Computed values

When orthorhombic Sn$_2$Si$_2$CGe$_3$ (space group Amm2, No. 38) (at 8 GPa) is calculated with DFT (r2SCAN), the computed energy band gap is 0.00 eV. We ran rev-vdW-DF2 on tetragonal HfIrRh$_2$ (space group P4/mmm, No. 123) and found that its Fermi velocity averaged over the Fermi surface is 4.483 10⁵ m/s. We ran DFT (PBEsol) on tetragonal Sc$_2$Zr$_2$FeRuCo$_2$ (space group I4mm, No. 107) (+2.4% biaxial strain in the (001) plane) and found that its lowest zone-centre optic mode frequency (negative when imaginary) is 103.3 cm^-1. When cubic YGa$_3$ (space group Pm$\bar{3}$m, No. 221) is calculated with DFT-LDA, the DOS within ~0.2 eV of E$_F$ is 0.386 states/eV per atom and the Fermi velocity averaged over the Fermi surface is 7.859 10⁵ m/s. We ran DFT (r2SCAN) on monoclinic Sc$_4$Se$_3$STe$_2$ (space group C2, No. 5) (-1% biaxial strain in the (010) plane) and found that its computed smallest valence-to-conduction band gap at the same k-point is 1.432 eV. When hexagonal WCu$_5$ (space group P$\bar{6}$2m, No. 189) is calculated with hybrid DFT (HSE06), the heat of formation is 0.37 eV/atom. When Fr2Li3I4Br (space group C2/m) is calculated with DFT (PBEsol), the mean atomic volume is 36.5 A^3/atom. We ran DFT (r2SCAN) on trigonal ordered KSe$_{0.75}$S$_{0.25}$ (space group P3m1, No. 156) and found that its static dielectric constant κ is 6.4. We ran r2SCAN+SOC on trigonal GeSb$_4$Te$_7$ (remark: doubtful: the gap is so narrow that the bands may be crossed or inverted) and found that its computed energy band gap is 0.02 eV. Measurements on GeSb4Te7 (amorphous) find an optical gap of 0.5 eV (film, optical transmission). When tetragonal KMg$_4$Sb$_3$ (space group P4/mmm, No. 123) is calculated with PET-MAD-S 1.6+D3(BJ) (machine-learned potential), the Hill-averaged shear modulus G$_H$ is 13.43 GPa, the VRH-averaged elastic modulus E is 33.98 GPa, the elastic modulus C$_{11}$ is 64.73 GPa, the elastic modulus C$_{12}$ is 7.20 GPa, the elastic modulus C$_{13}$ is 9.36 GPa and the elastic modulus C$_{33}$ is 40.09 GPa. We ran hybrid DFT (HSE06) on gamma'-MoC (space group P63/mmc) (on the lattice of MoN) (remark: without LO-TO splitting) and found that its highest-frequency Γ mode without LO–TO splitting is 767 cm^-1. When tetragonal InAl$_2$PAs$_2$ (space group I$\bar{4}$m2, No. 119) (-3% uniaxial strain along [110]) is calculated with WC, the computed energy band gap is 1.05 eV. We ran DFT (PBEsol) on CdSnGeZnO4 (space group Pm) (+4.5% shear strain between [010] and [001]) (remark: doubtful) and found that its mean clamped-ion dielectric constant is 10.64 and its directionally averaged long-wavelength refractive index is 3.261. When Pb2Cd2SeTe3 (space group Pm) is calculated with DFT-LDA, the directional harmonic mean hole mass ⟨1/m$_h$*⟩⁻¹ is 0.694 m_0. We ran v2-sregTM on rhombohedral SrMg$_2$Pt (space group R3m, No. 160) and found that its DOS within ~0.2 eV of E$_F$ is 0.562 states/eV per atom and its Fermi velocity averaged over the Fermi surface is 5.730 10⁵ m/s. We ran hybrid DFT (HSE06) on rhombohedral Zr$_2$Co$_3$Al (space group R$\bar{3}$m, No. 166) and found that its computed energy band gap is 0.00 eV. We ran DFT (r2SCAN) on Zr2W2C3 (space group R-3m) and found that its DOS within ~0.2 eV of E$_F$ is 0.344 states/eV per atom. When monoclinic InAlO$_3$ (space group P2$_1$/m, No. 11) is calculated with DFT-LDA, the static dielectric constant κ is 8.3. We ran DFT (PBEsol) on Fe4Al3GaGe4 (space group I4mm) (remark: without LO-TO splitting) and found that its highest-frequency Γ mode without LO–TO splitting is 363 cm^-1. We ran DD-r2SCANH+SOC on orthorhombic KY$_2$F$_7$ (space group Cmmm, No. 65) (on the lattice of KSc2F7) and found that its computed energy band gap is 11.66 eV. We ran PET-MAD-S 1.6 (machine-learned potential) on cubic RhAgCu$_2$ (space group Fm$\bar{3}$m, No. 225) and found that its bulk modulus B$_0$ is 153 GPa. We ran DFT-LDA on VNb5N6 (space group R32) and found that its DOS within ~0.4 eV of E$_F$ is 0.185 states/eV per atom. When alpha-Bi2SeO5 (space group Aem2) (-1.6% biaxial strain in the (100) plane) is calculated with r2SCAN+D3(BJ), the strain energy per atom is 2.746 meV atom⁻¹ and the ⟨σ$_∥$⟩ (tension positive) is -1.767 GPa. We ran DFT (r2SCAN) on tetragonal AgCuNiSnTe$_4$ (space group I$\bar{4}$, No. 82) and found that its lowest zone-centre optic mode frequency (negative when imaginary) is 47.22 cm^-1. We ran PET-MAD-S 1.6 (machine-learned potential) on Ti2Ru3IrAl2 (space group I-4m2) and found that its mean atomic volume is 13.9 A^3/atom. We ran TASK on monoclinic ZnAsS$_3$ (space group C2/m, No. 12) (on the lattice of ZnPS3) and found that its computed smallest valence-to-conduction band gap at the same k-point is 2.386 eV. When trigonal Ga$_4$AlBAs$_6$ (space group P3m1, No. 156) is calculated with DFT (r2SCAN), the lowest zone-centre optic mode frequency (negative when imaginary) is 42.61 cm^-1, the κ$_l$,avg (300 K) is 17.63 W m⁻¹ K⁻¹, the lattice thermal conductivity κ$_⊥$ (normal to c) at 300 K is 19.32 W m⁻¹ K⁻¹ and the Tr(κ$_L$)/3 at 300 K with zero isotopic mass variance is 17.91 W m⁻¹ K⁻¹. When BiAsSe (space group C2/m) (at 2 GPa) is calculated with r2SCAN+D3(BJ) (remark: without LO-TO splitting), the highest-frequency Γ mode without LO–TO splitting is 220 cm^-1. We ran DFT (r2SCAN) on tetragonal RbKMg$_2$Sb$_2$ (space group P4mm, No. 99) (remark: doubtful) and found that its directional harmonic mean hole mass ⟨1/m$_h$*⟩⁻¹ is 0.540 m_0. We ran DD-r2SCANH on MgCd2HgSe4 (space group I-42m) (+1.2% biaxial strain in the (001) plane) and found that its computed smallest valence-to-conduction band gap at the same k-point is 1.830 eV. We ran r2SCAN+rVV10 on SnSiS2Te2 (space group P21) and found that its heat of formation is -0.36 eV/atom. We ran hybrid DFT (HSE06) on orthorhombic SnSi$_5$ (space group Imm2, No. 44) and found that its computed smallest valence-to-conduction band gap at the same k-point is 1.129 eV.